Task: estimate the r2SCAN+rVV10 result for MoO2Cl2 adsorbed on a full inhibitor layer of (dimethylamino)trimethylsilane (bound by SiMe3(NMe2) → SiC5H14N* + H*; 2.7 per nm²) on bare Si-Co-Si-terminated CoSi₂(111) surface (surface cell area 1.10 nm²) (remark: it binds more strongly between the inhibitors).
Answer: closest approach of the molecule's Mo to any inhibitor H atom 3.32 Å, Δz of the precursor's Mo from the undisturbed layer's top heavy atom, positive above it 1.5 Å and Bader charge of the adsorbate -0.23 e

Q: What does r2SCAN+rVV10 give for MoO2Cl2 adsorbed on a full inhibitor layer of butanethiol (bound by BuSH + OH* → C4H9S* + H2O; 5.7 per nm²), less one molecule per cell, on model of the native oxide film on cobalt, wurtzite CoO(0001) with bridging OH at a surface density of 5.7 nm⁻² (surface cell area 1.40 nm²) (remark: it binds more strongly between the inhibitors)?
A: The closest approach of the molecule's Mo to any inhibitor H atom is 3.08 Å, the Δz of the precursor's Mo from the undisturbed layer's top heavy atom, positive above it is 1.1 Å and the Bader charge of the adsorbate is -0.18 e.

Q: What does r2SCAN+rVV10 give for MoO2Cl2 adsorbed on a full inhibitor layer of butylsilane (bound by SiH3(nBu) → SiC4H11* + ½ H2; 5.6 per nm²) on TiN (100), bare (surface cell area 1.78 nm²) (remark: it binds more strongly between the inhibitors)?
A: The closest approach of the molecule's Mo to any inhibitor H atom is 2.97 Å, the Δz of the precursor's Mo from the undisturbed layer's top heavy atom, positive above it is 3.1 Å and the Bader charge of the adsorbate is -0.12 e.

Task: estimate the r2SCAN+rVV10 result for MoCl5 adsorbed on a full inhibitor layer of butyltrihydroxysilane (bound by Si(nBu)(OH)3 + OH* → SiC4H11O3* + H2O; 3.6 per nm²) on a-Al₂O₃ with an OH site density of 7.2 sites/nm² (surface cell area 1.11 nm²) (remark: one patch of a glass that a learned potential made; the slab has a lower form).
Answer: closest approach of the molecule's Mo to any inhibitor H atom 3.00 Å and Bader charge of the adsorbate 0.00 e

Q: What does r2SCAN+rVV10 give for MoO2Cl2 adsorbed on a full inhibitor layer of acetic acid (bound by AcOH → C2H3O2* + ½ H2; 7.2 per nm²) on clean Pt(111) surface (surface cell area 1.67 nm²)?
A: The closest approach of the molecule's Mo to any inhibitor H atom is 3.30 Å, the Δz of the precursor's Mo from the undisturbed layer's top heavy atom, positive above it is 3.3 Å and the Bader charge of the adsorbate is -0.38 e.

Q: What does r2SCAN+rVV10 give for MoO2Cl2 adsorbed on a full inhibitor layer of octylphosphonic acid (bound by OctPO3H2 + NH2* → PC8H18O3* + NH3; 4.3 per nm²) on amorphous Si₃N₄ surface with 4.3 NH₂ nm⁻² and 4.3 NH nm⁻² (surface cell area 1.16 nm²) (remark: one patch of a glass that a learned potential made; the slab has a lower form)?
A: The closest approach of the molecule's Mo to any inhibitor H atom is 3.02 Å, the Δz of the precursor's Mo from the undisturbed layer's top heavy atom, positive above it is 0.4 Å and the Bader charge of the adsorbate is -0.01 e.

Q: What does r2SCAN+rVV10 give for MoO2Br2 adsorbed on a full inhibitor layer of butanethiol (bound by BuSH → C4H9S* + ½ H2; 6.1 per nm²) on clean W(110) surface (surface cell area 1.48 nm²) (remark: the adsorbed precursor is ionized, so this holds only at about one per cell)?
A: The closest approach of the molecule's Mo to any inhibitor H atom is 3.16 Å, the Δz of the precursor's Mo from the undisturbed layer's top heavy atom, positive above it is 3.1 Å and the Bader charge of the adsorbate is -0.44 e.